Calculations on a thin film exposing the (001) face of Cu2Sb (roughly 12 angstroms thick) with optB88-vdW yield a calculated electronic band gap of 0.00 eV.
Calculations on a (0 0 1) slab of rocksalt CsBr (14.4 Å thick film) with revPBE+D3(BJ) yield a calculated electronic band gap of 4.47 eV. Experiment gives bulk CsBr (Pm-3m) a band gap of 7.18 eV.
Calculations on Fe2TiO5 (Cmcm) with GGA-PBE (remark: not the ground state) yield a calculated electronic band gap of 0.00 eV. Experimentally, it has a band gap of 2.3 eV (pseudobrookite).
Calculations on a (11-20) slab of ordered AlP0.5As0.5 (R3m, rhombohedral) (9.9 Å thick film) with PBE0@PBE yield a calculated electronic band gap of 2.12 eV.